Simulation summary

PBEsol predicts that Bi$_{3}$Co$_{2}$La$_{9}$Ni (P$\bar{3}$m1) has a calculated band gap of 0.00 eV.
HSE06 predicts that N$_{8}$Si$_{5}$Zr (I$\bar{4}$) has a calculated band gap of 4.66 eV.
HSE06 gives ordered Ag$_{2}$Si$_{0.5}$Ge$_{0.5}$S$_{3}$ (Cm) (pressure: 8 GPa) a calculated band gap of 1.81 eV.
r²SCAN gives AlB$_{2}$P$_{3}$ (P6$_{3}$mc) a median energy of the optical transitions of 5.604 eV.
HSE06 gives GaLa$_{2}$Pd$_{4}$Pt$_{2}$ (C2/m) a density of states within about 0.2 eV of the Fermi level of 0.292 states/eV per atom.
r²SCAN gives Cu$_{3}$Fe$_{4}$Pt$_{2}$ (Imm2) (cell parameters taken from Fe$_{4}$Pd$_{3}$Pt$_{2}$) a density of states within about 0.2 eV of the Fermi level of 0.661 states/eV per atom, a spin polarisation near the Fermi level of -61.14 % and a largest spin moment on one atom of 3.269 μB.
PET-OMAD-S (machine-learned potential) gives ordered Cs$_{0.75}$Na$_{0.25}$Te (Immm) (under uniaxial strain of -1.6% in the [001] direction) a volume of 46.2 Å³/atom.
PBEsol predicts that Al$_{4}$As$_{7}$B$_{3}$ (R3m) has an electron effective mass of 0.12 m_e.
HSE06 predicts that Cu$_{2}$F$_{8}$NiSr (P2/m) (remark: not the ground state) has a largest spin moment on one atom of 1.809 μB.
r²SCAN gives BiGeSe$_{2}$Y$_{4}$ (Cmmm) a density of states within about 0.4 eV of the Fermi level of 0.285 states/eV per atom and an energy relative to the P2/m order of -27.92 meV/atom.
TASK gives Al$_{6}$AsN$_{5}$ (R3) ((0001) biaxial strain, ε = -0.5%) a hole mass (harmonic mean over directions) of 0.812 m_e.
PET-MAD-S 1.6 (machine-learned potential) predicts that Mo$_{11}$W (Immm) (+1.8% [001]/[010] shear strain) has an energy relative to the unstrained cell of 1.565 meV/atom and a shear stress of 1.803 GPa.
PET-OMAD-S (machine-learned potential) gives CuSnSr (P6$_{3}$/mmc) a shear modulus (Hill average) of 14.38 GPa, a Young's modulus (Hill average) of 38.72 GPa, an elastic constant C11 of 76.66 GPa, an elastic constant C12 of 60.57 GPa, an elastic constant C13 of 25.42 GPa and an elastic constant C33 of 42.21 GPa.
PET-OMAD-S (machine-learned potential) predicts that CMg$_{2}$ (Fm$\bar{3}$m) has a shear modulus (Hill average) of 75.84 GPa, a Young's modulus (Hill average) of 180.0 GPa, an elastic constant C11 of 276.4 GPa, an elastic constant C12 of 5.57 GPa, an elastic constant C44 of 50.37 GPa and a Poisson's ratio (Hill average) of 0.187.
LDA predicts that H$_{6}$Li$_{2}$Pt (Fm$\bar{3}$m) (under uniaxial strain of -1% in the [110] direction) has an energy relative to the unstrained cell of 0.222 meV/atom and a uniaxial stress, positive in tension of -0.757 GPa.
HSE06 gives FePSe (P2$_{1}$/c) (under uniaxial strain of -0.75% in the [001] direction) a lattice constant a of 5.648 Å, a lattice constant b of 5.685 Å, a lattice constant c of 5.679 Å, a density of 6.535 g/cm³, a mean distance to the nearest neighbour of 2.267 Å and a shortest distance from P to its first shell of neighbours of 2.276 Å. Experimentally, unstrained FePSe (arsenopyrite type, P21/c) has a density of 6.2 g/cm³ (298 K, X-ray density).
PBEsol predicts that PdSi2 (Fm-3m) (remark: without LO-TO splitting) has a highest zone-center phonon of 271 cm-1.
GLLB-SC gives N$_{8}$SnZr$_{5}$ (F$\bar{4}$3m) an electron effective mass of 0.54 m_e.
PBEsol predicts that Fe$_{4}$Ge (I4/m) (120° spiral spin structure) has a calculated band gap of 0.00 eV.
SOGGA predicts that Fe7Mn3 (P3m1) (+6.75% shear strain between [0001] and [11-20]) has a density of states within about 0.2 eV of the Fermi level of 1.269 states/eV per atom.
SCAN+rVV10 predicts that NbO$_{4}$Rb$_{3}$ (I$\bar{4}$2m) ((100) biaxial strain, ε = +4.5%) (remark: doubtful) has a hole mass (harmonic mean over directions) of 4.343 m_e.
MS2 gives GeSe$_{2}$ (P$\bar{3}$m1) a density of states within about 0.2 eV of the Fermi level of 0.176 states/eV per atom and a mean Fermi velocity of 2.691 10⁵ m/s.
r²SCAN gives Pb3Be3S2Se4 (Cm) a formation energy of -0.64 eV/atom.
PET-OMat-S (machine-learned potential) gives Ag$_{2}$MgSeSnTe$_{3}$ (Ama2) a volume of 32.8 Å³/atom.
GAM predicts that DyPdCu₃Au (R3m, no. 160) (remark: doubtful) has a density of states within about 0.2 eV of the Fermi level of 1.831 states/eV per atom.
HSE12s gives V5Se2S2 (C2/m) (+3.6% biaxial strain in the (001) plane) a density of states within about 0.2 eV of the Fermi level of 0.433 states/eV per atom, an energy relative to the unstrained cell of 29.63 meV/atom and a mean in-plane stress, positive in tension of 8.382 GPa.
PBEsol predicts that Cu$_{4}$MnS$_{5}$ (I$\bar{4}$) ((001) biaxial strain, ε = -2%) has a strain normal to the (001) plane of 2.906 %.
r²SCAN gives V5B6 (Cmmm) (+1.2% biaxial strain in the (001) plane) a volume of 8.8 Å³/atom.
HSE06 gives AlCrGa$_{2}$Rh$_{4}$ (P4/mmm) (pressure: 6 GPa) a density of states within about 0.4 eV of the Fermi level of 0.331 states/eV per atom and a largest spin moment on one atom of 3.305 μB.
PBEsol gives Fe$_{2}$GaGeMn$_{4}$ (Pmmm) a transverse speed of sound in a polycrystal of 3.184 km/s and an elastic Debye temperature of 468.3 K.
r²SCAN predicts that B$_{6}$Sr (Pm$\bar{3}$m) (ε = -2.25% along [110], all other strain components zero) (remark: without LO-TO splitting) has a highest zone-center phonon of 1254 cm-1.
PBEsol predicts that Ni$_{3}$Zr$_{2}$ (Cmce) has a calculated band gap of 0.00 eV.